Simulation summary

compound  symmetry  system  functional  remark  result
W  Pm3̄n, No. 223  Br diffusing interstitially, highest saddle point for 3D diffusion, Br coordinated by 5 W, host W displaced from lattice sites  r²SCAN  -  q_Bader(Br) -0.83 e; Bader atomic volume of bromine 14.9 Å^3
vanadium silicide VSi₂  P6₂22, No. 180  Br diffusing interstitially, at the rate-limiting saddle point for three-dimensional migration, Br adjacent to 2 V and 6 Si, host Si shifted off the lattice sites, while at equilibrium Br replaces one Si and pushes it out  r²SCAN  -  q_Bader(Br) -1.08 e; Bader atomic volume of bromine 16.6 Å^3
bare Mo(110) slab  -  Br atom (bonded to Ti, and to 2 Mo of the surface; one of 2 alike) of intact adsorbed TiBr4, adsorption density 0.89 nm⁻²  r²SCAN on r²SCAN+rVV10 geometries  partly dissociated, with a bond stretched by over 18%; at best metastable, as a reacted form is lower  ground-state partial charge on Br from Bader analysis -0.63 e; net Bader charge of the core-ionized bromine atom, core-hole charge included -0.08 e; adsorbate's uptake of Bader electrons in response to core ionisation (overstates the charge transfer) 0.62
hydroxylated β-Ga₂O₃(010) (5.8 terminal OH/nm², 5.8 bridging OH/nm²)  -  Br atom (bonded to Ga of the surface; accepting 3 H bonds from O) of reacted HBr (split into Br (on Ga) and H (on O)), adsorption density 0.73 nm⁻²  r²SCAN on r²SCAN+rVV10 geometries  other products may be lower  ground-state partial charge on Br from Bader analysis -0.66 e; net Bader charge of the core-ionized bromine atom, core-hole charge included 0.07 e; adsorbate's uptake of Bader electrons in response to core ionisation (overstates the charge transfer) 0.27
β-Si3N4(0001) with 6.0 Si-H and 6.0 NH per nm²  -  Br atom (no bond to the surface; accepting 3 H bonds from N) of reacted HBr (split into Br (with no bond to the surface) and H (on N)), coverage 0.67 per nm²  r²SCAN on r²SCAN+rVV10 geometries  other products may be lower  ground-state partial charge on Br from Bader analysis -0.74 e; net Bader charge of the core-ionized bromine atom, core-hole charge included 0.04 e; adsorbate's uptake of Bader electrons in response to core ionisation (overstates the charge transfer) 0.21